beta-indium monoselenide, Cd dopant on an In site, 1 out of 16 by LDA (remark: doubtful) => net spin moment of the cell 0.001 μB, largest spin moment on one atom 0.000 μB
hexagonal zinc selenide, Fe dopant on a Zn site, 5.56% Fe substitution by HSE06 => net spin moment of the cell 4 μB, largest spin moment on one atom 3.523 μB
Ba2MgB2S6 in C2/m, neutral B vacancy, 33-atom cell by AM05 => net spin moment of the cell 1 μB, largest spin moment on one atom 0.166 μB
Rb2NaAsF6 in Fm-3m, neutral vacancy on the Na sublattice, supercell of 40 atoms by MS1 => net spin moment of the cell 1 μB, largest spin moment on one atom 0.076 μB
CdPbO3 in R-3, P dopant on an O site, 1 out of 18 by GAM => net spin moment of the cell 1.047 μB, largest spin moment on one atom 0.404 μB
geikielite (magnesium titanate) in R-3, Ag dopant on a Ti site, 1 out of 8 by LAK => net spin moment of the cell 1 μB, largest spin moment on one atom 0.350 μB
CuZnP2O7 in C2, neutral native Cu interstitial, supercell of 33 atoms by GAM => net spin moment of the cell 2 μB, largest spin moment on one atom 0.461 μB
Na4LiI5 in Immm, neutral I vacancy (site 3 of 3), 50-atom cell by GGA-PBEsol => net spin moment of the cell 1 μB, largest spin moment on one atom 0.036 μB
h-yttrium indium oxide, Mo dopant on an In site, 1 out of 6 by TASK => net spin moment of the cell 1 μB, largest spin moment on one atom 0.869 μB
KLiCrO4 in I-4, Ta substituting for Cr, 1 in 4 by r²SCAN => net spin moment of the cell 1 μB
Li2VGeO5 in P4/nmm, Mg substituting for Li, 25% Mg by HLE16 => net spin moment of the cell 3.001 μB, largest spin moment on one atom 1.813 μB
B2 rhodium aluminide, Mo dopant on an Al site, 1 out of 16 by r²SCAN (remark: doubtful) => net spin moment of the cell 2.442 μB
HNiOCl in Cm, Sb substituting for Ni, 1 in 9 by r²SCAN => net spin moment of the cell 15 μB, largest spin moment on one atom 1.611 μB
KEuPdO3 in C2/m, Sr dopant on a Eu site, 1 out of 6 by GGA-PBEsol => net spin moment of the cell 29 μB, largest spin moment on one atom 6.121 μB
zincblende silicon carbide, Nb dopant on a Si site, 1 out of 27 by MVS (remark: doubtful) => net spin moment of the cell 0.458 μB, largest spin moment on one atom 0.081 μB
In4GaAl3P8 in Cm, neutral In vacancy (site 3 of 3), 32-atom cell by GGA-PBEsol (remark: doubtful: the moment doesn't fit the electron count, so bands are partly filled on this k-mesh) => net spin moment of the cell 0.549 μB, largest spin moment on one atom 0.053 μB
CdHg3Se3Te in R3m, neutral Te-on-Cd antisite, supercell of 32 atoms by LDA (remark: doubtful) => net spin moment of the cell 0.236 μB, largest spin moment on one atom 0.111 μB
In3GaP4 in Pm, Fe dopant on a Ga site, 1 out of 4 by r2SCAN+rVV10 => net spin moment of the cell 5 μB, largest spin moment on one atom 3.593 μB
hexagonal perovskite Ba5Ta4O15, Mn dopant on a Ta site (3-fold site), 1 out of 4 by HSE06 => net spin moment of the cell 2 μB, largest spin moment on one atom 2.319 μB
two-layer pseudowollastonite (calcium metasilicate) in C2/c, Pt dopant on a Si site (site 1 of 2), 1 out of 6 by WC => net spin moment of the cell 2 μB, largest spin moment on one atom 0.845 μB
Ni2V2O7 in C2/m, S substituting for O (2-fold site), 1 in 21 by r2SCAN+rVV10 => net spin moment of the cell 12 μB, largest spin moment on one atom 1.674 μB
LiRaFeF6 in P312, neutral Ra interstitial, 27-atom cell by AM05+U => net spin moment of the cell 13 μB, largest spin moment on one atom 4.080 μB
MgCdZn4S6 in P3m1, neutral interstitial H, supercell of 36 atoms by GGA-PBEsol (remark: doubtful: the moment doesn't fit the electron count, so bands are partly filled on this k-mesh) => net spin moment of the cell 0.875 μB, largest spin moment on one atom 0.134 μB
monocalcium aluminate in P21/m, Hg dopant on an Al site (site 2 of 2), 1 out of 16 by TASK => net spin moment of the cell 1 μB, largest spin moment on one atom 0.240 μB
bromine monochloride in Cmcm, neutral vacancy on the Br sublattice, supercell of 32 atoms by r2SCAN+D3(BJ) (remark: doubtful: the moment doesn't fit the electron count, so bands are partly filled on this k-mesh) => net spin moment of the cell 0.844 μB, largest spin moment on one atom 0.089 μB
MgMnBi2S4Cl2 in C2/m, neutral vacancy on the Bi sublattice, supercell of 30 atoms by r²SCAN (remark: not the ground state) => net spin moment of the cell 12 μB, largest spin moment on one atom 4.144 μB
CuCoNiO4 in Imma, neutral vacancy on the Co sublattice, supercell of 28 atoms by r²SCAN (remark: doubtful) => net spin moment of the cell 3 μB
NaLiMnS2 in P1, neutral Li-on-Na antisite, supercell of 30 atoms by GGA-PBEsol (remark: doubtful: it relaxed to a cell whose proportions differ from the given one's by over 8%) => net spin moment of the cell 0.000 μB, largest spin moment on one atom 3.915 μB
Sc3In3Al2N8 in P3m1, neutral vacancy on the In sublattice, supercell of 32 atoms by r2SCAN+rVV10 => net spin moment of the cell 3 μB, largest spin moment on one atom 0.649 μB
Sr3AlO4H in I4/mcm, neutral Sr vacancy (10-fold site), 36-atom cell by r2SCAN+D4 (remark: doubtful: the moment doesn't fit the electron count, so bands are partly filled on this k-mesh) => net spin moment of the cell 1.803 μB, largest spin moment on one atom 0.171 μB
CdZn3O4 in Pmn21, Ag dopant on a Cd site, 1 out of 4 by r2SCAN+D3(BJ)-ATM => net spin moment of the cell 0.999 μB, largest spin moment on one atom 0.264 μB
CuPN2 in I-42d, Nb substituting for Cu, 1 in 10 by r2SCAN+rVV10 => net spin moment of the cell 4 μB, largest spin moment on one atom 1.675 μB